According to r2SCAN+SOC, Cl substituting for S (6-fold site) in La3NOS2 (C2/m) (1 in 8) (remark: doubtful: it includes the strain energy of another functional's geometry) has an energy of substitution of 0.56 eV.
At the DFT-PBEsol level, lanthanum on the calcium site in CaPdCuZn (R3m) (on 1 of 8 sublattice sites) shows an energy of substitution of -0.36 eV.
According to vdW-DF3-opt1, Hg substituting for Ga in RuCoGaGe (F-43m) (1 in 8) (remark: doubtful: it includes the strain energy of another functional's geometry) has an energy of substitution of 2.00 eV.
At the WC level, magnesium on the bismuth site in Au₆GeBi₂ (P-3) (on 1 of 6 sublattice sites) (remark: doubtful: it includes the strain energy of another functional's geometry) shows an energy of substitution of -1.07 eV.
At the SevenNet-l3i5 (machine-learned potential) level, niobium on the chromium site in MgCoCrS₄ (Imma) (on 1 of 4 sublattice sites) shows an energy of substitution of 0.00 eV.
According to DFT-PBEsol, copper on the palladium site (14-fold site) in Pd₅AuIn₃ (P6₃/mcm) (on 1 of 20 sublattice sites) has an energy of substitution of 0.76 eV.
At the DFT (LDA) level, hafnium on the antimony site in famatinite-type Cu₃SbSe₄ (on 1 of 4 sublattice sites) (remark: doubtful: it includes the strain energy of another functional's geometry) shows an energy of substitution of -2.36 eV.
At the PET-MAD-S 1.6 (machine-learned potential) level, scandium on the niobium site (12-fold site) in Nb₅As₄ (I4/m) (on 1 of 15 sublattice sites) shows an energy of substitution of 0.15 eV.
According to DFT-r2SCAN, Se substituting for Sb (site 4 of 7) in InGa5AlSb7 (Cm) (1 in 21) (remark: doubtful) has an energy of substitution of 0.04 eV.
At the MACE-MPA-0 (machine-learned potential) level, silicon on the germanium site in TiRh₄Zn₂Ge (P4/mmm) (on 1 of 4 sublattice sites) shows an energy of substitution of -0.67 eV.
According to MACE-MPA-0 (machine-learned potential), chlorine on the selenium site in La₆As₃TeSe₂ (P-1) (on 1 of 6 sublattice sites) has an energy of substitution of 0.47 eV.
At the DFT-r2SCAN level, tin on the phosphorus site (site 3 of 3) in In₅AlP₆ (C2) (on 1 of 18 sublattice sites) shows an energy of substitution of 2.26 eV.
According to MACE-MPA-0 (machine-learned potential), zirconium on the niobium site (next to 4 Nb and 12 V) in Nb₃V₈Mo (P3m1) (on 1 of 9 sublattice sites) has an energy of substitution of 0.38 eV.
At the DFT-HSE06 level, vanadium on the titanium site in Ti₂NbAl₉ (I4/mmm) (on 1 of 8 sublattice sites) (remark: doubtful: it includes the strain energy of another functional's geometry) shows an energy of substitution of 0.43 eV.
According to r2SCAN+rVV10, aluminum on the iron site (site 2 of 4) in Fe₁₃Ge₃ (Pm-3m) (on 1 of 26 sublattice sites) has an energy of substitution of -0.24 eV.
According to DFT-r2SCAN, palladium on the cobalt site in CoSn₂ (cobalt distannide) (I4/mcm) (on 1 of 8 sublattice sites) has an energy of substitution of -1.00 eV.
According to DFT-r2SCAN, carbon on the nitrogen site in Zr₃TiN (R-3m) (on 1 of 7 sublattice sites) has an energy of substitution of 2.37 eV.
At the r2SCAN+D3(BJ)-ATM level, H substituting for O (next to 4 La) in La2Sn2O7 (Fd-3m) (1 in 28) shows an energy of substitution of 6.48 eV.
At the DFT-r2SCAN level, copper on the nickel site in TiTaNiAu (P4mm) (on 1 of 8 sublattice sites) shows an energy of substitution of 0.50 eV.
At the DFT-PBEsol level, niobium on the titanium site in TiPd₂Zn (I4/mmm) (on 1 of 8 sublattice sites) shows an energy of substitution of 1.21 eV.
At the optPBE-vdW level, silicon on the gallium site in In₃Ga₂P₂Sb₃ (C2) (on 1 of 6 sublattice sites) (remark: doubtful: it includes the strain energy of another functional's geometry) shows an energy of substitution of 1.14 eV.
According to BLYP, bromine on the oxygen site (6-fold site) in antiferrodistortive STO (on 1 of 24 sublattice sites) (remark: doubtful: it includes the strain energy of another functional's geometry) has an energy of substitution of 5.37 eV.
At the DFT-r2SCAN level, niobium on the zinc site in zincite (zinc oxide) (on 1 of 18 sublattice sites) shows an energy of substitution of 1.02 eV.
According to DFT-PBEsol, bismuth on the tellurium site in AuSbTe₂ (Cmmm) (on 1 of 16 sublattice sites) (remark: doubtful) has an energy of substitution of 0.04 eV.
According to r2SCAN+D3(BJ)-ATM, yttrium on the barium site in BaTiO₃ (BTO) (P2₁/m) (on 1 of 6 sublattice sites) has an energy of substitution of 0.22 eV.
According to r2SCAN+SOC, niobium on the scandium site (next to 4 Ga, 3 Pd and 1 Rh) in Sc₄RhPdGa₂ (R-3m) (on 1 of 16 sublattice sites) (remark: doubtful: it includes the strain energy of another functional's geometry) has an energy of substitution of 1.29 eV.
According to DFT-HSE06, gallium on the boron site in beta-tungsten monoboride (Cmcm) (on 1 of 14 sublattice sites) has an energy of substitution of 3.40 eV.
At the DFT-HSE06 level, gallium on the aluminum site (next to 2 Co, 2 Ni and 4 Pt) in CoPt₃Ni₂Al₆ (C2/m) (on 1 of 12 sublattice sites) (remark: not the ground state; doubtful: it includes the strain energy of another functional's geometry) shows an energy of substitution of 0.78 eV.
According to DFT-r2SCAN, niobium on the tungsten site in B2 W₀.₅Mo₀.₅ (Pm-3m) (on 1 of 16 sublattice sites) (remark: doubtful) has an energy of substitution of -0.53 eV.
At the DFT-PBEsol level, selenium on the astatine site (22-fold site) in BaH₂At (Cm) (on 1 of 8 sublattice sites) shows an energy of substitution of 1.48 eV.
According to SOGGA, manganese on the cobalt site in CoPt₃ (Pm-3m) (on 1 of 8 sublattice sites) (remark: doubtful: it includes the strain energy of another functional's geometry) has an energy of substitution of -0.86 eV.
According to DFT-PBEsol, sulfur on the nitrogen site (site 1 of 3) in Zr₇C₂N₅ (P-1) (on 1 of 10 sublattice sites) has an energy of substitution of 1.84 eV.